Relaxed structures from a DFT study of P on W's site at the 1/2⟨111⟩ edge dislocation in W (Im-3m)

They can include metastable forms and reference structures, such as a clean host or a free molecule. Learned potentials proposed many of the starting structures, and made any amorphous part.

The defect in the dipole's cell (PW608), relaxed in PBEsol with the first 428 atoms held:
609
Lattice="39.8148 0 0 0.4843 31.2347 -2.5757 0 0 7.7272" pbc="T T T"
W 19.298 15.622 -1.289
W 0.711 15.689 -1.291
W 3.355 15.82 -1.294
W 16.659 15.759 -1.286
W 6.01 15.929 -1.294
W 14.012 15.882 -1.284
W 8.679 15.984 -1.291
W 11.351 15.967 -1.287
W 0.592 20.234 -1.29
W 3.272 20.339 -1.292
W 16.762 20.297 -1.286
W 5.967 20.417 -1.292
W 11.377 20.444 -1.288
W 14.076 20.389 -1.286
W 8.672 20.455 -1.29
W 0.388 24.712 -1.285
W 3.152 24.807 -1.289
W 16.925 24.777 -1.291
W 5.909 24.88 -1.291
W 8.663 24.918 -1.29
W 11.415 24.911 -1.289
W 14.168 24.861 -1.289
W 19.92 29.047 -1.291
W 40.011 29.091 -1.287
W 3.028 29.21 -1.289
W 17.08 29.177 -1.29
W 5.849 29.31 -1.29
W 14.257 29.289 -1.29
W 8.653 29.368 -1.291
W 11.45 29.361 -1.29
W 5.374 9.097 -0.057
W 7.901 9.272 -0.063
W 0.574 0.068 -0.001
W 17.627 0.074 -0.002
W 3.426 0.197 -0.001
W 14.772 0.211 -0.003
W 6.273 0.311 -0.003
W 11.928 0.324 0
W 9.102 0.365 -0.002
W 26.237 4.12 -0.001
W 29.012 4.095 0
W 31.789 4.123 0.001
W 23.455 4.192 0
W 34.573 4.195 0
W 20.657 4.295 0.002
W 37.372 4.295 -0.003
W 0.37 4.408 -0.006
W 17.84 4.415 0.005
W 3.21 4.536 -0.01
W 14.991 4.553 0.006
W 6.105 4.687 -0.01
W 12.079 4.715 -0.001
W 9.093 4.819 0
W 23.569 8.638 -0.002
W 26.292 8.576 -0.002
W 29.019 8.553 -0.001
W 31.748 8.574 0.001
W 34.474 8.634 0.002
W 20.855 8.729 0.001
W 37.193 8.722 -0.002
W 18.154 8.838 0.008
W 39.901 8.827 -0.008
W 2.76 8.949 -0.023
W 15.489 8.968 0.026
W 10.375 9.293 0.041
W 37.052 13.234 0.002
W 21.007 13.252 -0.003
W 18.364 13.384 -0.001
W 39.701 13.363 0
W 2.523 13.502 -0.004
W 15.731 13.528 0.002
W 5.157 13.643 -0.005
W 7.801 13.742 -0.004
W 13.098 13.666 0.002
W 10.452 13.753 0
W 18.472 17.949 0.001
W 39.592 17.923 -0.003
W 2.43 18.047 -0.005
W 5.097 18.148 -0.005
W 15.82 18.071 0.002
W 7.779 18.21 -0.003
W 10.468 18.217 0
W 13.151 18.166 0.002
W 2.308 22.552 -0.002
W 5.031 22.632 -0.004
W 15.933 22.578 -0.001
W 7.758 22.681 -0.003
W 10.486 22.687 -0.001
W 13.212 22.651 0
W 18.875 26.91 -0.005
W 39.164 26.873 0.003
W 2.158 26.983 0
W 16.072 27.02 -0.002
W 4.952 27.076 -0.002
W 7.733 27.134 -0.003
W 10.508 27.145 -0.002
W 13.285 27.104 -0.001
W 21.919 31.124 0
W 36.119 31.087 -0.002
W 38.972 31.217 -0.001
W 12.895 9.13 0.063
W 7.845 6.914 1.249
W 25.276 1.925 1.288
W 28.078 1.872 1.288
W 30.875 1.887 1.288
W 22.458 2.027 1.288
W 33.685 1.962 1.288
W 36.509 2.071 1.286
W 19.623 2.152 1.289
W 39.346 2.193 1.285
W 2.385 2.325 1.284
W 16.77 2.29 1.288
W 13.895 2.44 1.286
W 5.261 2.468 1.286
W 8.141 2.579 1.282
W 11.014 2.568 1.288
W 28.098 6.325 1.287
W 30.85 6.332 1.288
W 22.591 6.436 1.289
W 25.346 6.362 1.287
W 33.605 6.383 1.288
W 19.829 6.534 1.292
W 36.365 6.465 1.286
W 17.058 6.646 1.3
W 39.13 6.564 1.281
W 2.091 6.674 1.271
W 4.908 6.789 1.259
W 14.248 6.765 1.31
W 11.331 6.902 1.325
W 25.418 10.831 1.284
W 28.12 10.79 1.286
W 30.826 10.796 1.288
W 33.528 10.847 1.29
W 22.728 10.913 1.284
W 36.219 10.936 1.29
W 20.054 11.022 1.287
W 38.894 11.047 1.287
W 17.401 11.149 1.293
W 1.731 11.175 1.279
W 4.355 11.326 1.27
W 14.775 11.3 1.302
W 6.958 11.479 1.267
W 9.565 11.543 1.288
W 12.173 11.461 1.306
W 38.766 15.598 1.287
W 1.592 15.734 1.284
W 17.539 15.714 1.289
W 14.896 15.844 1.292
W 4.239 15.86 1.281
W 12.24 15.945 1.29
W 6.899 15.955 1.283
W 9.57 15.986 1.287
W 1.483 20.271 1.284
W 17.653 20.261 1.288
W 4.169 20.369 1.283
W 6.868 20.435 1.285
W 12.278 20.431 1.289
W 14.973 20.361 1.29
W 9.574 20.457 1.287
W 1.309 24.746 1.289
W 17.845 24.745 1.283
W 4.072 24.835 1.286
W 15.086 24.836 1.286
W 6.828 24.898 1.285
W 9.58 24.921 1.286
W 12.332 24.899 1.287
W 38.115 29.006 1.289
W 1.141 29.131 1.288
W 18.025 29.135 1.285
W 3.97 29.246 1.286
W 6.786 29.336 1.285
W 12.383 29.343 1.285
W 15.196 29.255 1.286
W 9.586 29.374 1.285
W 3.644 8.994 2.544
W 6.228 9.16 2.504
W 8.746 9.3 2.54
W 18.579 0.028 2.575
W 1.525 0.112 2.575
W 4.377 0.238 2.574
W 15.724 0.166 2.573
W 7.218 0.338 2.571
W 12.874 0.291 2.574
W 10.042 0.362 2.574
W 27.163 4.106 2.575
W 29.937 4.099 2.576
W 32.716 4.143 2.576
W 24.384 4.164 2.575
W 35.505 4.226 2.575
W 21.591 4.258 2.577
W 38.308 4.331 2.572
W 1.313 4.449 2.568
W 18.781 4.373 2.579
W 15.946 4.505 2.583
W 4.167 4.583 2.566
W 7.089 4.737 2.574
W 13.058 4.661 2.581
W 10.076 4.81 2.566
W 24.476 8.614 2.573
W 27.2 8.563 2.574
W 29.928 8.555 2.576
W 32.656 8.59 2.577
W 21.758 8.696 2.575
W 35.381 8.661 2.577
W 19.052 8.8 2.581
W 38.098 8.755 2.572
W 0.982 8.865 2.564
W 16.375 8.921 2.593
W 13.754 9.07 2.625
W 11.222 9.255 2.642
W 21.891 13.211 2.572
W 19.244 13.339 2.574
W 37.936 13.276 2.577
W 0.766 13.408 2.574
W 16.608 13.479 2.577
W 3.401 13.55 2.571
W 13.976 13.623 2.578
W 6.037 13.683 2.571
W 11.336 13.732 2.577
W 8.685 13.758 2.573
W 0.66 17.966 2.572
W 16.705 18.033 2.577
W 3.317 18.084 2.57
W 14.043 18.138 2.578
W 5.99 18.174 2.571
W 8.675 18.219 2.573
W 11.364 18.205 2.576
W 0.498 22.487 2.577
W 16.838 22.548 2.574
W 3.215 22.581 2.572
W 14.12 22.63 2.576
W 5.939 22.653 2.572
W 8.667 22.688 2.573
W 11.395 22.68 2.575
W 40.102 26.911 2.577
W 3.09 27.016 2.574
W 17.005 26.986 2.572
W 5.88 27.1 2.573
W 8.658 27.144 2.573
W 11.433 27.137 2.574
W 14.212 27.08 2.574
W 22.871 31.078 2.576
W 37.07 31.13 2.574
W 20.015 31.216 2.575
W 3.022 6.712 3.841
W 5.87 6.835 3.829
W 5.223 11.382 3.842
W 7.826 11.514 3.846
W 26.212 1.9 3.864
W 29.01 1.869 3.864
W 31.81 1.906 3.864
W 23.399 1.989 3.863
W 34.625 1.996 3.863
W 20.57 2.109 3.864
W 37.454 2.111 3.861
W 0.48 2.236 3.86
W 17.724 2.243 3.864
W 3.342 2.372 3.86
W 14.856 2.39 3.862
W 6.223 2.512 3.862
W 11.973 2.532 3.86
W 9.099 2.584 3.859
W 26.263 6.345 3.862
W 29.015 6.322 3.863
W 31.768 6.345 3.864
W 23.51 6.408 3.863
W 34.524 6.407 3.863
W 20.75 6.499 3.866
W 37.286 6.497 3.86
W 0.238 6.599 3.854
W 17.984 6.607 3.872
W 15.193 6.724 3.884
W 8.96 6.919 3.85
W 12.319 6.864 3.899
W 26.318 10.813 3.861
W 29.022 10.786 3.862
W 31.728 10.808 3.864
W 23.624 10.882 3.859
W 34.427 10.874 3.866
W 20.943 10.983 3.861
W 37.113 10.971 3.865
W 18.283 11.105 3.866
W 39.78 11.088 3.86
W 2.609 11.222 3.852
W 15.648 11.246 3.874
W 13.041 11.413 3.883
W 10.437 11.53 3.874
W 39.646 15.643 3.862
W 18.419 15.668 3.863
W 2.473 15.778 3.858
W 15.778 15.802 3.867
W 5.124 15.897 3.857
W 13.127 15.916 3.867
W 7.788 15.974 3.86
W 10.46 15.981 3.864
W 2.377 20.306 3.859
W 15.868 20.331 3.865
W 5.068 20.395 3.859
W 7.77 20.447 3.861
W 13.178 20.412 3.865
W 10.476 20.453 3.863
W 2.231 24.778 3.863
W 16.005 24.808 3.861
W 4.99 24.859 3.861
W 7.746 24.911 3.861
W 10.498 24.919 3.862
W 13.25 24.882 3.862
W 39.063 29.049 3.864
W 18.971 29.092 3.86
W 2.086 29.171 3.863
W 16.137 29.217 3.861
W 4.91 29.28 3.861
W 13.319 29.319 3.861
W 7.72 29.356 3.861
W 10.518 29.371 3.861
W 16.676 0.12 5.149
W 5.325 0.277 5.149
W 13.822 0.253 5.149
W 8.161 0.356 5.148
W 36.438 4.259 5.149
W 39.246 4.369 5.146
W 2.259 4.491 5.142
W 5.133 4.634 5.141
W 11.078 4.768 5.137
W 25.384 8.593 5.149
W 39.001 8.79 5.146
W 1.873 8.905 5.135
W 4.513 9.043 5.108
W 7.064 9.223 5.073
W 20.125 13.295 5.148
W 1.645 13.455 5.149
W 4.278 13.598 5.146
W 6.918 13.717 5.147
W 1.544 18.008 5.147
W 4.206 18.118 5.146
W 6.884 18.195 5.147
W 17.742 22.515 5.148
W 4.122 22.608 5.147
W 6.848 22.669 5.148
W 17.939 26.949 5.147
W 6.806 27.119 5.148
W 9.583 27.148 5.149
W 15.141 27.052 5.149
W 39.438 0.025 5.15
W 2.475 0.155 5.151
W 10.984 0.347 5.151
W 25.311 4.14 5.151
W 28.088 4.098 5.151
W 30.863 4.108 5.152
W 22.524 4.224 5.152
W 33.644 4.167 5.151
W 19.72 4.334 5.154
W 16.896 4.459 5.158
W 14.028 4.606 5.156
W 8.095 4.783 5.159
W 28.11 8.556 5.15
W 30.838 8.562 5.152
W 33.565 8.611 5.153
W 22.663 8.666 5.15
W 36.287 8.69 5.151
W 19.952 8.763 5.154
W 17.263 8.878 5.163
W 14.616 9.017 5.187
W 12.057 9.2 5.225
W 9.556 9.3 5.156
W 36.167 13.195 5.154
W 38.819 13.319 5.152
W 17.486 13.431 5.151
W 14.854 13.577 5.154
W 12.218 13.703 5.154
W 9.568 13.762 5.15
W 17.589 17.992 5.153
W 14.932 18.106 5.154
W 9.572 18.221 5.15
W 12.259 18.189 5.153
W 1.403 22.52 5.151
W 15.027 22.606 5.151
W 9.577 22.69 5.15
W 12.304 22.668 5.151
W 1.223 26.947 5.152
W 4.022 27.047 5.15
W 12.358 27.123 5.15
W 35.168 31.045 5.15
W 20.968 31.17 5.151
W 38.021 31.173 5.15
W 27.145 1.883 6.44
W 29.943 1.875 6.44
W 32.746 1.932 6.439
W 24.338 1.955 6.439
W 35.567 2.032 6.438
W 21.515 2.067 6.44
W 18.675 2.197 6.44
W 38.399 2.151 6.436
W 1.431 2.28 6.436
W 15.814 2.339 6.439
W 4.301 2.42 6.437
W 12.933 2.49 6.436
W 7.182 2.55 6.436
W 10.057 2.582 6.439
W 27.181 6.332 6.438
W 29.933 6.325 6.439
W 24.428 6.383 6.439
W 32.686 6.362 6.44
W 35.444 6.435 6.438
W 21.671 6.467 6.441
W 38.208 6.53 6.435
W 1.163 6.636 6.426
W 18.907 6.569 6.446
W 3.961 6.749 6.413
W 6.849 6.882 6.393
W 27.219 10.799 6.437
W 29.924 10.788 6.439
W 32.629 10.825 6.441
W 21.835 10.947 6.436
W 24.52 10.855 6.435
W 35.324 10.903 6.442
W 38.005 11.008 6.439
W 0.849 11.131 6.433
W 19.167 11.063 6.44
W 16.523 11.196 6.447
W 3.483 11.273 6.424
W 6.089 11.435 6.417
W 8.694 11.537 6.429
W 16.128 6.685 6.456
W 13.293 6.811 6.466
W 10.273 6.922 6.451
W 13.906 11.357 6.457
W 11.304 11.501 6.455
W 27.295 19.733 -1.319
W 29.889 19.725 -1.261
W 32.488 19.825 -1.255
W 24.698 19.897 -1.31
W 35.1 19.98 -1.269
W 22.082 20.055 -1.299
W 37.741 20.115 -1.282
W 19.433 20.183 -1.291
W 28.378 24.254 -1.27
W 25.325 24.421 -1.313
W 31.748 24.359 -1.255
W 34.625 24.491 -1.262
W 22.476 24.558 -1.306
W 37.427 24.605 -1.276
W 19.694 24.674 -1.297
W 28.541 28.65 -1.291
W 25.668 28.75 -1.287
W 31.408 28.684 -1.288
W 34.29 28.82 -1.288
W 22.785 28.902 -1.289
W 37.162 28.961 -1.287
W 26.648 22.067 -0.083
W 29.024 13.024 -0.001
W 31.712 13.05 0.002
W 23.665 13.14 -0.005
W 26.338 13.057 -0.003
W 34.389 13.127 0.003
W 26.38 17.541 -0.005
W 29.028 17.485 0
W 31.678 17.527 0.004
W 23.746 17.675 -0.006
W 34.313 17.653 0.005
W 21.114 17.817 -0.003
W 36.948 17.791 0.002
P 29.034 21.9 -0.025
W 24.019 22.232 -0.042
W 34.041 22.206 0.046
W 36.706 22.339 0.016
W 21.349 22.368 -0.015
W 18.65 22.481 -0.006
W 39.404 22.451 0.005
W 30.496 26.442 -0.01
W 27.526 26.458 0.007
W 24.579 26.633 -0.005
W 33.454 26.604 0.006
W 36.331 26.75 0.007
W 21.705 26.784 -0.008
W 27.612 30.892 -0.002
W 30.433 30.883 0.002
W 24.775 30.988 0
W 33.267 30.963 0
W 31.417 22.045 0.087
W 25.472 15.333 1.283
W 28.136 15.264 1.285
W 30.808 15.271 1.29
W 22.819 15.445 1.283
W 33.471 15.351 1.292
W 36.122 15.468 1.291
W 20.179 15.578 1.286
W 28.173 19.736 1.258
W 30.766 19.718 1.319
W 25.574 19.847 1.256
W 33.363 19.872 1.311
W 22.961 20.007 1.27
W 35.978 20.027 1.3
W 20.319 20.143 1.281
W 38.627 20.156 1.29
W 29.596 24.246 1.255
W 26.284 24.378 1.258
W 32.704 24.397 1.317
W 23.414 24.517 1.263
W 35.565 24.53 1.308
W 20.617 24.637 1.276
W 38.352 24.642 1.296
W 29.495 28.646 1.29
W 26.629 28.703 1.288
W 32.368 28.726 1.287
W 23.744 28.851 1.288
W 35.25 28.868 1.288
W 20.874 28.999 1.285
W 27.394 21.99 2.511
W 24.863 22.178 2.519
W 27.232 13.04 2.573
W 29.92 13.025 2.576
W 24.553 13.106 2.571
W 32.606 13.071 2.578
W 35.279 13.16 2.578
W 27.264 17.52 2.565
W 29.912 17.483 2.58
W 24.624 17.628 2.567
W 32.554 17.568 2.582
W 35.19 17.699 2.58
W 21.992 17.771 2.571
W 37.827 17.836 2.576
W 19.355 17.906 2.575
W 29.852 21.927 2.611
W 22.236 22.326 2.551
W 34.936 22.253 2.606
W 19.549 22.445 2.569
W 37.606 22.379 2.587
W 28.523 26.409 2.573
W 31.484 26.488 2.566
W 25.547 26.579 2.574
W 22.657 26.736 2.568
W 34.417 26.654 2.58
W 37.28 26.793 2.582
W 19.817 26.87 2.57
W 28.552 30.878 2.576
W 31.375 30.901 2.578
W 25.723 30.95 2.575
W 34.217 31.002 2.575
W 32.352 22.076 2.651
W 26.424 19.781 3.831
W 23.827 19.949 3.842
W 27.28 24.332 3.84
W 24.36 24.475 3.841
W 21.546 24.598 3.848
W 26.356 15.3 3.859
W 29.027 15.261 3.863
W 31.698 15.29 3.867
W 23.702 15.405 3.857
W 34.356 15.387 3.869
W 21.059 15.533 3.86
W 37.003 15.511 3.866
W 29.03 19.691 3.862
W 31.636 19.765 3.896
W 34.234 19.922 3.886
W 21.201 20.099 3.854
W 36.859 20.072 3.873
W 18.545 20.223 3.862
W 39.514 20.196 3.864
W 30.735 24.318 3.886
W 33.676 24.45 3.888
W 36.497 24.568 3.88
W 18.769 24.71 3.857
W 39.278 24.677 3.869
W 27.588 28.668 3.861
W 30.449 28.658 3.865
W 24.708 28.799 3.865
W 33.327 28.771 3.861
W 36.206 28.915 3.864
W 21.829 28.951 3.863
W 28.128 13.028 5.149
W 25.445 13.08 5.147
W 22.777 13.174 5.148
W 28.144 17.488 5.146
W 25.505 17.585 5.144
W 22.871 17.722 5.146
W 28.215 21.931 5.103
W 25.713 22.105 5.083
W 23.121 22.28 5.124
W 20.449 22.408 5.14
W 23.617 26.685 5.147
W 20.758 26.828 5.145
W 26.669 30.916 5.15
W 30.817 13.035 5.153
W 33.5 13.094 5.155
W 30.792 17.509 5.161
W 33.434 17.608 5.159
W 36.069 17.746 5.156
W 20.235 17.862 5.15
W 38.708 17.881 5.151
W 30.67 21.974 5.217
W 33.198 22.152 5.214
W 35.819 22.297 5.178
W 38.505 22.416 5.158
W 29.504 26.402 5.154
W 26.54 26.511 5.158
W 32.482 26.554 5.152
W 35.379 26.704 5.158
W 38.222 26.833 5.156
W 29.495 30.874 5.151
W 32.321 30.929 5.153
W 23.824 31.031 5.152
W 27.246 15.278 6.435
W 29.917 15.261 6.44
W 32.584 15.32 6.443
W 24.585 15.366 6.434
W 35.24 15.426 6.444
W 21.939 15.489 6.435
W 37.884 15.556 6.44
